Relaxed structures from a DFT study of these cases, among others:
- the reaction HF(g) → HF(surface, split or whole) on initially bare AlN(10-10), after adsorbing 1.1 HF per nm²
- the reaction HF(g) → HF(surface, split or whole) on initially bare AlN(10-10), after adsorbing 2.2 HF per nm²
- the reaction HF(g) → HF(surface, split or whole) on initially bare AlN(10-10), after adsorbing 3.2 HF per nm²
- the removal of one surface atom as AlF3(g) on initially bare AlN(10-10), after adsorbing 3.2 HF per nm²
- the removal of one surface atom as NH3(g) on initially bare AlN(10-10), after adsorbing 3.2 HF per nm²
- the reaction HF(g) → HF(surface, split or whole) on initially bare AlN(10-10), after adsorbing 4.3 HF per nm²
- the removal of one surface atom as AlF3(g) on initially bare AlN(10-10), after adsorbing 4.3 HF per nm²
- the removal of one surface atom as NH3(g) on initially bare AlN(10-10), after adsorbing 4.3 HF per nm²

They can include metastable forms and reference structures, such as a clean host or a free molecule. Learned potentials proposed many of the starting structures, and made any amorphous part.

The surface at one coverage (Al48FHN48), relaxed in r2SCAN+rVV10 with the first 48 atoms held:
98
Lattice="10.556 0 0 -4.6852 8.7729 0 0 0 28" pbc="T T F"
N 8.3 0.931 2.001
N 0.482 2.393 2
N 3.22 3.856 2
N 5.958 5.318 2
N -1.861 6.78 2
N 0.877 8.242 2
Al 1.306 0.851 2.201
Al 4.044 2.313 2.201
Al 6.782 3.775 2.202
Al -1.037 5.237 2.201
Al 1.701 6.699 2.201
Al 4.439 8.161 2.201
Al 6.656 0.716 2.763
N 3.024 0.928 2.84
Al -1.162 2.178 2.763
N 5.762 2.39 2.84
Al 1.576 3.64 2.763
N -2.057 3.853 2.84
Al 4.313 5.102 2.763
N 0.681 5.315 2.84
Al -3.505 6.564 2.763
N 3.419 6.777 2.84
Al -0.767 8.026 2.763
N -4.399 8.239 2.84
N 6.92 0.221 4.64
N -0.898 1.683 4.64
N 1.84 3.146 4.64
N 4.577 4.608 4.64
N -3.241 6.07 4.64
N -0.503 7.532 4.64
Al -0.009 0.019 4.68
Al 2.728 1.482 4.68
Al 5.466 2.944 4.681
Al -2.352 4.406 4.681
Al 0.386 5.868 4.68
Al 3.124 7.33 4.68
Al 5.277 0.003 5.512
N 1.644 0.218 5.535
Al 8.015 1.465 5.512
N 4.381 1.68 5.535
Al 0.197 2.927 5.512
N 7.119 3.143 5.536
Al 2.934 4.389 5.512
N -0.699 4.605 5.535
Al 5.673 5.851 5.512
N 2.039 6.067 5.535
Al -2.146 7.314 5.512
N 4.777 7.529 5.535
Al 1.362 0.738 7.345
N 8.293 0.947 7.326
Al 4.104 2.2 7.345
N 0.474 2.419 7.326
Al 6.844 3.666 7.346
N 3.21 3.873 7.315
Al -0.972 5.117 7.344
N 5.94 5.339 7.327
Al 1.761 6.587 7.335
N -1.87 6.794 7.326
Al 4.502 8.041 7.344
N 0.866 8.262 7.325
Al 6.636 0.761 8.172
N 3.005 0.953 8.209
Al -1.176 2.215 8.184
N 5.751 2.42 8.209
Al 1.578 3.67 8.203
N -2.066 3.88 8.22
Al 4.287 5.117 8.203
N 0.682 5.342 8.22
Al 7.028 6.596 8.184
N 3.396 6.792 8.219
Al -0.794 8.068 8.172
N 6.139 8.262 8.219
N 6.935 0.189 10.019
N -0.885 1.661 10.027
N 1.853 3.146 10.015
N 4.569 4.596 10.015
Al 0.369 5.812 10.042
N -3.229 6.047 10.027
Al 3.179 7.313 10.042
N -0.485 7.501 10.019
Al 2.729 1.466 10.086
Al 5.479 2.934 10.087
Al -2.333 4.372 10.101
Al -4.678 8.757 10.101
Al 5.2 0.147 10.617
Al 7.95 1.585 10.66
Al 0.153 3.038 10.672
Al 5.605 5.95 10.672
Al -2.209 7.434 10.66
N 1.654 0.202 10.849
N 4.384 1.675 10.812
N 7.127 3.125 10.849
Al 2.951 4.358 10.937
N -0.682 4.585 10.864
N 2.052 6.042 10.851
N 4.783 7.504 10.864
H 1.936 6.26 11.844
F 3.096 4.088 12.577

The surface at one coverage (Al48F2H2N48), relaxed in r2SCAN+rVV10 with the first 48 atoms held:
100
Lattice="10.556 0 0 -4.6852 8.7729 0 0 0 28" pbc="T T F"
N 8.3 0.931 2.001
N 0.482 2.393 2
N 3.22 3.856 2
N 5.958 5.318 2
N -1.861 6.78 2
N 0.877 8.242 2
Al 1.306 0.851 2.201
Al 4.044 2.313 2.201
Al 6.782 3.775 2.202
Al -1.037 5.237 2.201
Al 1.701 6.699 2.201
Al 4.439 8.161 2.201
Al 6.656 0.716 2.763
N 3.024 0.928 2.84
Al -1.162 2.178 2.763
N 5.762 2.39 2.84
Al 1.576 3.64 2.763
N -2.057 3.853 2.84
Al 4.313 5.102 2.763
N 0.681 5.315 2.84
Al -3.505 6.564 2.763
N 3.419 6.777 2.84
Al -0.767 8.026 2.763
N -4.399 8.239 2.84
N 6.92 0.221 4.64
N -0.898 1.683 4.64
N 1.84 3.146 4.64
N 4.577 4.608 4.64
N -3.241 6.07 4.64
N -0.503 7.532 4.64
Al -0.009 0.019 4.68
Al 2.728 1.482 4.68
Al 5.466 2.944 4.681
Al -2.352 4.406 4.681
Al 0.386 5.868 4.68
Al 3.124 7.33 4.68
Al 5.277 0.003 5.512
N 1.644 0.218 5.535
Al 8.015 1.465 5.512
N 4.381 1.68 5.535
Al 0.197 2.927 5.512
N 7.119 3.143 5.536
Al 2.934 4.389 5.512
N -0.699 4.605 5.535
Al 5.673 5.851 5.512
N 2.039 6.067 5.535
Al -2.146 7.314 5.512
N 4.777 7.529 5.535
Al 1.367 0.736 7.345
N 8.285 0.95 7.327
Al 4.101 2.204 7.333
N 0.475 2.416 7.327
Al 6.843 3.66 7.346
N 3.21 3.875 7.313
Al -0.976 5.122 7.345
N 5.942 5.336 7.327
Al 1.759 6.591 7.333
N -1.868 6.803 7.327
Al 4.5 8.047 7.345
N 0.867 8.261 7.313
Al 6.627 0.74 8.195
N 3.022 0.959 8.218
Al -1.18 2.211 8.185
N 5.737 2.409 8.218
Al 1.571 3.677 8.195
N -2.07 3.878 8.22
Al 4.285 5.126 8.195
N 0.679 5.345 8.218
Al -3.522 6.597 8.185
N 3.394 6.795 8.218
Al -0.771 8.063 8.195
N -4.413 8.264 8.22
N 6.913 0.202 10.006
Al 2.701 1.449 10.042
N -0.886 1.661 10.031
Al 5.508 2.949 10.042
N 1.859 3.141 10.006
N 4.571 4.589 10.006
Al 0.358 5.835 10.042
N -3.229 6.047 10.032
Al 3.166 7.335 10.042
N -0.484 7.527 10.006
Al -2.333 4.37 10.105
Al -4.676 8.757 10.105
Al 7.945 1.567 10.666
Al 0.151 3.042 10.666
Al 5.602 5.953 10.666
Al -2.191 7.428 10.666
Al 5.277 0.004 10.908
N 1.662 0.201 10.853
N 4.392 1.66 10.854
N 7.123 3.118 10.853
Al 2.934 4.39 10.908
N -0.68 4.588 10.853
N 2.05 6.046 10.854
N 4.78 7.504 10.853
H 4.233 1.958 11.822
H 1.891 6.344 11.822
F 3.197 3.897 12.488
F 0.855 8.284 12.488

The surface at one coverage (Al48F3H3N48), relaxed in r2SCAN+rVV10 with the first 48 atoms held:
102
Lattice="10.556 0 0 -4.6852 8.7729 0 0 0 28" pbc="T T F"
N 8.3 0.931 2.001
N 0.482 2.393 2
N 3.22 3.856 2
N 5.958 5.318 2
N -1.861 6.78 2
N 0.877 8.242 2
Al 1.306 0.851 2.201
Al 4.044 2.313 2.201
Al 6.782 3.775 2.202
Al -1.037 5.237 2.201
Al 1.701 6.699 2.201
Al 4.439 8.161 2.201
Al 6.656 0.716 2.763
N 3.024 0.928 2.84
Al -1.162 2.178 2.763
N 5.762 2.39 2.84
Al 1.576 3.64 2.763
N -2.057 3.853 2.84
Al 4.313 5.102 2.763
N 0.681 5.315 2.84
Al -3.505 6.564 2.763
N 3.419 6.777 2.84
Al -0.767 8.026 2.763
N -4.399 8.239 2.84
N 6.92 0.221 4.64
N -0.898 1.683 4.64
N 1.84 3.146 4.64
N 4.577 4.608 4.64
N -3.241 6.07 4.64
N -0.503 7.532 4.64
Al -0.009 0.019 4.68
Al 2.728 1.482 4.68
Al 5.466 2.944 4.681
Al -2.352 4.406 4.681
Al 0.386 5.868 4.68
Al 3.124 7.33 4.68
Al 5.277 0.003 5.512
N 1.644 0.218 5.535
Al 8.015 1.465 5.512
N 4.381 1.68 5.535
Al 0.197 2.927 5.512
N 7.119 3.143 5.536
Al 2.934 4.389 5.512
N -0.699 4.605 5.535
Al 5.673 5.851 5.512
N 2.039 6.067 5.535
Al -2.146 7.314 5.512
N 4.777 7.529 5.535
Al 1.364 0.739 7.335
N 8.292 0.947 7.316
Al 4.107 2.194 7.344
N 0.465 2.413 7.327
Al 6.833 3.671 7.333
N 3.214 3.874 7.325
Al -0.977 5.126 7.344
N 5.95 5.346 7.318
Al 1.761 6.592 7.343
N -1.878 6.796 7.32
Al 4.502 8.05 7.332
N 0.864 8.269 7.327
Al 6.649 0.749 8.2
N 2.998 0.945 8.223
Al 9.358 2.208 8.19
N 5.757 2.419 8.221
Al 1.558 3.682 8.178
N 8.467 3.873 8.214
Al 4.311 5.14 8.194
N 0.671 5.344 8.21
Al -3.513 6.583 8.226
N 3.42 6.812 8.217
Al -0.79 8.04 8.204
N -4.409 8.26 8.227
Al -0.004 0.006 10.01
N 6.939 0.22 10.017
N 9.659 1.66 10.004
Al 5.439 2.911 10.049
N 1.854 3.115 10.031
Al -2.328 4.43 10.037
N 4.591 4.598 9.996
N 7.307 6.076 10.027
Al 3.092 7.298 10.042
N -0.505 7.523 10.011
Al 2.784 1.465 10.05
Al 0.399 5.858 10.094
Al 0.113 3.059 10.626
Al 5.224 0.099 10.679
Al 2.889 4.507 10.667
N -0.701 4.595 10.809
N 2.055 6.05 10.842
N 1.651 0.192 10.859
Al 8.015 1.473 10.913
N 4.397 1.657 10.857
N 7.13 3.125 10.858
Al 5.673 5.839 10.915
Al -2.123 7.277 10.941
N 4.789 7.506 10.862
H 6.975 3.433 11.824
H 4.605 7.799 11.827
H 1.547 0.417 11.852
F 8.332 0.978 12.482
F 5.82 5.293 12.486
F -1.88 7.068 12.572

The surface at one coverage (Al48F4H4N48), relaxed in r2SCAN+rVV10 with the first 48 atoms held:
104
Lattice="10.556 0 0 -4.6852 8.7729 0 0 0 28" pbc="T T F"
N 8.3 0.931 2.001
N 0.482 2.393 2
N 3.22 3.856 2
N 5.958 5.318 2
N -1.861 6.78 2
N 0.877 8.242 2
Al 1.306 0.851 2.201
Al 4.044 2.313 2.201
Al 6.782 3.775 2.202
Al -1.037 5.237 2.201
Al 1.701 6.699 2.201
Al 4.439 8.161 2.201
Al 6.656 0.716 2.763
N 3.024 0.928 2.84
Al -1.162 2.178 2.763
N 5.762 2.39 2.84
Al 1.576 3.64 2.763
N -2.057 3.853 2.84
Al 4.313 5.102 2.763
N 0.681 5.315 2.84
Al -3.505 6.564 2.763
N 3.419 6.777 2.84
Al -0.767 8.026 2.763
N -4.399 8.239 2.84
N 6.92 0.221 4.64
N -0.898 1.683 4.64
N 1.84 3.146 4.64
N 4.577 4.608 4.64
N -3.241 6.07 4.64
N -0.503 7.532 4.64
Al -0.009 0.019 4.68
Al 2.728 1.482 4.68
Al 5.466 2.944 4.681
Al -2.352 4.406 4.681
Al 0.386 5.868 4.68
Al 3.124 7.33 4.68
Al 5.277 0.003 5.512
N 1.644 0.218 5.535
Al 8.015 1.465 5.512
N 4.381 1.68 5.535
Al 0.197 2.927 5.512
N 7.119 3.143 5.536
Al 2.934 4.389 5.512
N -0.699 4.605 5.535
Al 5.673 5.851 5.512
N 2.039 6.067 5.535
Al -2.146 7.314 5.512
N 4.777 7.529 5.535
Al 1.365 0.745 7.334
N 8.288 0.954 7.323
Al 4.099 2.205 7.334
N 0.478 2.419 7.318
Al 6.842 3.662 7.343
N 3.201 3.873 7.318
Al -0.978 5.131 7.334
N 5.945 5.34 7.324
Al 1.756 6.591 7.334
N -1.865 6.805 7.318
Al 4.499 8.049 7.342
N 0.858 8.26 7.318
Al 6.63 0.738 8.195
N 3.01 0.953 8.231
Al -1.166 2.212 8.195
N 5.735 2.409 8.219
Al 1.562 3.666 8.22
N -2.058 3.885 8.219
Al 4.287 5.125 8.195
N 0.668 5.34 8.231
Al -3.509 6.598 8.195
N 3.393 6.796 8.218
Al -0.781 8.053 8.22
N -4.401 8.271 8.218
N 6.918 0.206 10.001
Al 2.723 1.491 10.015
N -0.884 1.676 10.001
Al 5.51 2.95 10.047
N 1.838 3.148 10.018
Al 8.174 4.373 10.047
N 4.576 4.592 10.001
Al 0.381 5.878 10.015
N -3.227 6.063 10.001
Al 3.167 7.337 10.046
N -0.504 7.534 10.018
Al 5.831 8.759 10.046
Al 7.962 1.564 10.668
Al 5.619 5.951 10.668
N 7.132 3.118 10.844
N 4.79 7.505 10.844
N 1.657 0.2 10.863
N 4.389 1.659 10.863
Al 0.198 2.921 10.913
Al 2.94 4.385 10.913
N -0.685 4.586 10.863
N 2.047 6.045 10.863
Al -2.145 7.307 10.913
Al 0.597 8.771 10.913
H 1.475 0.497 11.828
H 4.244 1.975 11.828
H -0.868 4.883 11.828
H 1.902 6.362 11.828
F 0.389 2.375 12.479
F 3.287 3.922 12.479
F -1.953 6.761 12.479
F 0.945 8.308 12.479

The surface at one coverage (Al48F6H6N48), relaxed in r2SCAN+rVV10 with the first 48 atoms held:
108
Lattice="10.556 0 0 -4.6852 8.7729 0 0 0 28" pbc="T T F"
N 8.3 0.931 2.001
N 0.482 2.393 2
N 3.22 3.856 2
N 5.958 5.318 2
N -1.861 6.78 2
N 0.877 8.242 2
Al 1.306 0.851 2.201
Al 4.044 2.313 2.201
Al 6.782 3.775 2.202
Al -1.037 5.237 2.201
Al 1.701 6.699 2.201
Al 4.439 8.161 2.201
Al 6.656 0.716 2.763
N 3.024 0.928 2.84
Al -1.162 2.178 2.763
N 5.762 2.39 2.84
Al 1.576 3.64 2.763
N -2.057 3.853 2.84
Al 4.313 5.102 2.763
N 0.681 5.315 2.84
Al -3.505 6.564 2.763
N 3.419 6.777 2.84
Al -0.767 8.026 2.763
N -4.399 8.239 2.84
N 6.92 0.221 4.64
N -0.898 1.683 4.64
N 1.84 3.146 4.64
N 4.577 4.608 4.64
N -3.241 6.07 4.64
N -0.503 7.532 4.64
Al -0.009 0.019 4.68
Al 2.728 1.482 4.68
Al 5.466 2.944 4.681
Al -2.352 4.406 4.681
Al 0.386 5.868 4.68
Al 3.124 7.33 4.68
Al 5.277 0.003 5.512
N 1.644 0.218 5.535
Al 8.015 1.465 5.512
N 4.381 1.68 5.535
Al 0.197 2.927 5.512
N 7.119 3.143 5.536
Al 2.934 4.389 5.512
N -0.699 4.605 5.535
Al 5.673 5.851 5.512
N 2.039 6.067 5.535
Al -2.146 7.314 5.512
N 4.777 7.529 5.535
Al 1.362 0.745 7.333
N 8.288 0.955 7.317
Al 4.1 2.208 7.334
N 0.469 2.417 7.317
Al 6.838 3.67 7.334
N 3.207 3.879 7.317
Al -0.981 5.132 7.334
N 5.945 5.341 7.317
Al 1.757 6.594 7.333
N -1.873 6.803 7.317
Al 4.495 8.056 7.333
N 0.865 8.265 7.317
Al 6.643 0.739 8.213
N 3.01 0.954 8.228
Al -1.175 2.202 8.213
N 5.748 2.416 8.228
Al 1.563 3.664 8.213
N -2.07 3.878 8.228
Al 4.301 5.126 8.213
N 0.668 5.34 8.228
Al -3.517 6.588 8.213
N 3.405 6.802 8.228
Al -0.78 8.05 8.213
N -4.413 8.264 8.228
Al -0.015 0.03 10.016
N 6.919 0.223 9.998
Al 2.722 1.492 10.016
N -0.899 1.685 9.998
Al 5.46 2.954 10.016
N 1.839 3.147 9.998
Al -2.358 4.417 10.016
N 4.577 4.609 9.998
Al 0.38 5.879 10.016
N -3.242 6.071 9.998
Al 3.118 7.341 10.016
N -0.504 7.533 9.998
N 1.655 0.196 10.867
Al 8.022 1.451 10.911
N 4.393 1.658 10.867
Al 0.204 2.913 10.911
N 7.131 3.12 10.867
Al 2.942 4.376 10.911
N -0.687 4.582 10.867
Al 5.68 5.838 10.911
N 2.051 6.045 10.867
Al -2.138 7.3 10.911
N 4.788 7.507 10.867
Al 0.599 8.762 10.911
H 1.485 0.515 11.828
H 4.222 1.977 11.828
H 6.96 3.439 11.828
H -0.858 4.901 11.828
H 1.88 6.364 11.828
H 4.618 7.826 11.828
F 8.306 0.923 12.462
F 0.488 2.385 12.462
F 3.225 3.848 12.462
F 5.963 5.31 12.462
F -1.855 6.772 12.462
F 0.882 8.234 12.462

The surface at one coverage (Al48F9H9N48), relaxed in r2SCAN+rVV10 with the first 48 atoms held:
114
Lattice="10.556 0 0 -4.6852 8.7729 0 0 0 28" pbc="T T F"
N 8.3 0.931 2.001
N 0.482 2.393 2
N 3.22 3.856 2
N 5.958 5.318 2
N -1.861 6.78 2
N 0.877 8.242 2
Al 1.306 0.851 2.201
Al 4.044 2.313 2.201
Al 6.782 3.775 2.202
Al -1.037 5.237 2.201
Al 1.701 6.699 2.201
Al 4.439 8.161 2.201
Al 6.656 0.716 2.763
N 3.024 0.928 2.84
Al -1.162 2.178 2.763
N 5.762 2.39 2.84
Al 1.576 3.64 2.763
N -2.057 3.853 2.84
Al 4.313 5.102 2.763
N 0.681 5.315 2.84
Al -3.505 6.564 2.763
N 3.419 6.777 2.84
Al -0.767 8.026 2.763
N -4.399 8.239 2.84
N 6.92 0.221 4.64
N -0.898 1.683 4.64
N 1.84 3.146 4.64
N 4.577 4.608 4.64
N -3.241 6.07 4.64
N -0.503 7.532 4.64
Al -0.009 0.019 4.68
Al 2.728 1.482 4.68
Al 5.466 2.944 4.681
Al -2.352 4.406 4.681
Al 0.386 5.868 4.68
Al 3.124 7.33 4.68
Al 5.277 0.003 5.512
N 1.644 0.218 5.535
Al 8.015 1.465 5.512
N 4.381 1.68 5.535
Al 0.197 2.927 5.512
N 7.119 3.143 5.536
Al 2.934 4.389 5.512
N -0.699 4.605 5.535
Al 5.673 5.851 5.512
N 2.039 6.067 5.535
Al -2.146 7.314 5.512
N 4.777 7.529 5.535
Al 1.368 0.742 7.327
N 8.294 0.955 7.322
Al 4.099 2.212 7.332
N 0.469 2.409 7.32
Al 6.835 3.679 7.331
N 3.213 3.888 7.325
Al -0.992 5.135 7.312
N 5.938 5.349 7.331
Al 1.766 6.595 7.339
N -1.881 6.801 7.3
Al 4.495 8.048 7.348
N 0.87 8.262 7.308
Al 6.638 0.736 8.178
N 3.017 0.947 8.208
Al -1.17 2.198 8.216
N 5.757 2.412 8.223
Al 1.568 3.658 8.219
N -2.069 3.876 8.235
Al 4.283 5.151 8.239
N 0.657 5.317 8.176
Al -3.503 6.588 8.225
Al -0.77 8.043 8.228
N -4.404 8.266 8.232
N 3.396 6.831 8.288
Al 0.276 5.902 9.901
N -0.536 7.495 9.948
Al 0.013 0.022 10.01
N 6.972 0.257 9.979
Al 2.746 1.42 9.997
N 9.652 1.672 10.031
Al 5.497 2.969 9.992
N 1.826 3.099 9.985
Al -2.341 4.432 10.012
N 4.593 4.635 10.009
N -3.225 6.071 10.028
Al 3.115 7.342 10.145
H 6.049 0.125 10.418
F 1.962 5.994 10.456
N 1.667 0.174 10.888
Al 8.025 1.495 10.916
Al 0.232 2.916 10.907
N 7.149 3.137 10.882
N -0.653 4.58 10.86
Al 5.699 5.832 10.91
Al -2.064 7.312 10.907
N 4.836 7.505 10.868
N 4.165 2.122 10.969
Al 3.229 3.807 11.027
H 1.506 0.519 11.838
H 4.497 1.598 11.779
H 6.934 3.465 11.829
H -0.823 4.912 11.814
H 4.726 7.771 11.848
F 2.585 7.461 12.139
F 0.429 2.384 12.482
F 2.786 4.48 12.483
F 5.957 5.303 12.477
F -1.729 6.835 12.503
F 8.117 0.961 12.555
F 5.609 0.818 13.013
Al 2.131 8.501 13.45
H -0.02 7.053 13.563
H 1.308 6.151 13.927
N 0.872 7.063 14.065
F 3.012 8.56 14.848
H 0.658 7.139 15.054
